F on O's site next to a vacancy of O in alpha-quartz GeO2 (P3121) (charge -1, atom: Ge with 3 O at 1.78 to 1.79 Å and 1 Ge at 2.48 Å, 1.5 Å from the defect) was studied in r2SCAN ΔSCF (remark: such values missed their lab check), where its core-level Ge 2p binding-energy shift (relative to the perfect crystal) equals -1.18 eV, its initial-state part of the Ge 2p shift (relative to the perfect crystal) equals -0.71 eV and its final-state (screening) part of the Ge 2p shift (relative to the perfect crystal) equals -0.47 eV.

Within HSE06 ΔSCF on r2SCAN geometries, Ga on Ge's site next to interstitial Li in diamond-cubic Ge (Fd-3m) (at the measured lattice, charge 0, atom: Ge with 3 Ge at 2.44 to 2.48 Å, 1 Ga at 2.47 Å and 1 Li at 2.78 Å, 2.5 Å from the defect) (remark: such values missed their lab check; one k-point can split like atoms by about 0.3 eV) is found to have a core-level Ge 2p binding-energy shift (relative to the perfect crystal) of -0.22 eV.

A Ge atom (bonded to 4 Si at 2.38 to 2.40 Å; 2.6 Å from the defect's centre; 7.7 Å into the Si0.5Ge0.5 from the other interface) at interstitial H (charge -1; 7.5 Å into the Si0.5Ge0.5 from the interface) in a stack of fully strained Si$_{0.5}$Ge$_{0.5}$ epilayer on (001)-oriented silicon was studied in r2SCAN ΔSCF on HSE06 geometries (remark: atoms' shifts narrowly missed their lab check; one small model of the interface), where its core-level Ge 2p binding-energy shift (relative to the same atom without the defect) equals -0.31 eV.